First-principles data

[TASK] hydrogen interstitial (H_i) in the vicinity of the monolayer WS₂/a-HfO₂ interface, 5.6 Å into the amorphous HfO2 from interface 2, bonded to 1 O at charge +1, bonded to 3 Hf at charge -1 (remark: one site in one model; a metastable level in HSE06; the H stays a proton, with its electrons on the stack's own atoms; the same calculation in HSE06 missed its lab check): Et − EV (0/-1, ML WS₂) = 0.38 eV